{"formula": "Sr3Mg2CdZn3Sb6", "sg": "P3m1", "xc": "Meep, on r²SCAN with the gap of HSE06", "wire-grid extinction ratio (ER) at λ = 365 nm [dB]": 64.1, "wire grid polarizer transmission (365 nm) [%]": 57}
{"formula": "Mo₃Re₄Al", "sg": "No. 229", "xc": "PBEsol", "incompressibility [GPa]": 311}
{"formula": "wurtzite gallium phosphide (213̄0)", "sg": "No. 186", "xc": "r2SCAN", "surface energy γ [J/m^2]": 0.8, "observed": "GaP (F-43m): surface energy = 1.5 J/m² (single crystal, (110) face, indentation bend fracture)"}
{"formula": "Rb₃As₄OBr₄Cl₂F₇ (0 1 0)", "sg": "No. 1", "xc": "r2SCAN", "surface energy γ [J/m^2]": 0.1}
{"formula": "Cs2TeSe2", "sg": "Cmc21", "xc": "r²SCAN+rVV10", "shear modulus μ [GPa]": 10, "Young modulus [GPa]": 24}
{"formula": "Ta4CN3", "sg": "Pm-3m", "case": "(310) surface", "xc": "r2SCAN", "remark": "perhaps lowered by a distortion", "surface energy γ [J/m^2]": 1.6}
{"formula": "RhPt", "sg": "No. 166", "xc": "r2SCAN", "atomic volume [Å³ per atom]": 15}
{"formula": "Ag₂Zn₂GeSiTe₆", "sg": "No. 4", "xc": "MPB, on r²SCAN with the gap of HSE06", "minimum center-to-center spacing of two waveguides at a wavelength of 1550 nm [nm]": 1195}
{"formula": "Zr₃Te₂I₆", "sg": "No. 164", "xc": "r²SCAN+rVV10", "remark": "the magnetic order is undecided", "net magnetization [μB per atom]": 0.0}
{"formula": "Ca₅V₃O₁₃", "sg": "No. 176", "xc": "HSE06", "phonon mean free path at 50% cumulative lattice thermal conductivity at room temperature (BTE, HSE06) [nm]": 15.1, "relative weight of the four-phonon channel in the scattering of phonons that carry heat, from HSE06-based Boltzmann transport at room temperature [%]": 16.0}
{"formula": "YHf₃S₆", "sg": "No. 12", "xc": "r²SCAN+rVV10", "smallest eigenvalue of the plasma frequency tensor [eV]": 2.70, "intermediate principal plasma energy normalized to the largest": 0.97, "solar absorptance α_s (flat surface) [%]": 57, "T_vis (daylight, 10 nm thick film) [%]": 73, "localised surface plasmon Q factor (−ε_1/ε_2) for 633 nm light": 0.00, "reflectance (633 nm) [%]": 23}
{"formula": "CdI", "sg": "No. 166", "xc": "r²SCAN+rVV10", "shear modulus μ [GPa]": 8, "Young modulus [GPa]": 20}
{"formula": "Nd₇Cu₈O₁₆", "sg": "No. 139", "xc": "r²SCAN, for the best-conducting or the mean polarisation", "lowest plasmon energy (best-conducting or mean polarization) [eV]": 1.83}
{"formula": "ScZrNb4Cu3", "sg": "P4/nmm", "xc": "r2SCAN", "electrical resistivity of a square nanowire 8 nm wide at room temperature (r2SCAN) [micro-ohm cm]": 43.7}
{"formula": "AcNiGe₂Si", "sg": "No. 107", "xc": "r2SCAN", "calculated VBM–CBM gap [eV]": 0.0}
{"formula": "Cs₆K₄Pd₃Pt₂C₁₀", "sg": "No. 12", "xc": "Boltzmann equation in r²SCAN", "Wigner coherence term as a fraction of the total lattice thermal conductivity at room temperature (r2SCAN, Boltzmann transport) [%]": 20.00, "ratio of maximum to minimum directional lattice thermal conductivity at room temperature from the Boltzmann transport equation with the r2SCAN functional": 9.88, "smallest eigenvalue of the κ_L tensor at room temperature (r2SCAN-BTE) [W/m·K]": 0.68, "mean phonon Γ/ω at room temperature (r2SCAN BTE) [%]": 4.12, "average κ_L (r2SCAN, 300 K) [W/m·K]": 2.7}
{"formula": "Ti₅ZnB₃N₂", "sg": "No. 63", "xc": "r2SCAN", "ΔH_f [eV atom⁻¹]": -1.2}
{"formula": "cobalt monogermanide", "sg": "No. 189", "xc": "phonons alone in PBEsol, at 300 K", "300 K mean free path of conduction electrons [nm]": 19.1}
{"formula": "PdSb₄O₆", "sg": "No. 227", "xc": "r²SCAN+rVV10", "net magnetization [μB per atom]": 0.0}
{"formula": "Ba2CaLa2Ce3O12", "sg": "Amm2", "xc": "HSE06", "calculated VBM–CBM gap [eV]": 4.0}
{"formula": "CuZnAuSiTe₄", "sg": "No. 82", "xc": "r2SCAN", "shear modulus μ [GPa]": 24, "Young modulus [GPa]": 62}
{"formula": "IrSn₂", "sg": "No. 225", "xc": "r2SCAN", "mean interband contribution to Im ε between 800 and 2500 nm": 22.3, "mean absorption cross section per unit volume of a small sphere in water at wavelengths from 700 to 1350 nm [μm² per μm³]": 6.9, "mean absorption cross section per unit volume of a small sphere in water at wavelengths from 400 to 700 nm [μm² per μm³]": 20.0}
{"formula": "Co₂NiInSn₂", "sg": "No. 65", "xc": "r2SCAN", "ΔH_f [eV atom⁻¹]": -0.1}
{"formula": "ordered W₀.₅Mo₀.₅Ru", "sg": "No. 25", "xc": "SCAN", "atomic volume [Å³ per atom]": 14}